First-principles data

According to DD-r²SCAN, the Si_C–F_i pair in 4H-SiC (on the hexagonal site of C, net spin 1 μB at charge 0 and 0 μB at charge -1) (remark: one charge is never the lowest (negative U); from an extrapolated curve; such barriers missed their lab check, and real ones can be far lower) has a classical capture barrier from the configuration-coordinate curves (hole capture at charge -1) of 0.40 eV.

At the HISS level, the Si_Hf–W_Hf pair in monoclinic HfO2 (net spin 1 μB at charge +1 and 2 μB at charge 0, in a metastable form at charge 0) (remark: from an extrapolated curve; such barriers missed their lab check, and real ones can be far lower) shows a classical capture barrier from the configuration-coordinate curves (electron capture at charge +1) of 0.26 eV.